First-principles data

With r²SCAN+rVV10, we obtain for K₃BiBr₆ (P2₁/c) a net magnetic moment μ of 0.0 μB/atom.
Calculations on TlCu₂VS₄ (I-4) with r²SCAN yield a formation enthalpy of -0.7 eV/atom.